Compound, Symmetry, Functional, Result
calcium zirconium selenide, P63/mmc, r2SCAN+rVV10, sunlight absorbed by an opaque piece 68 %; daylight through a 10 nm film 43 %; width of hyperbolic range 0.00 eV; mean interband ε2 from 800 to 2500 nm 7.2
Ca3Zn7Ga4, C2/m, r2SCAN meta-GGA, bulk modulus 64 GPa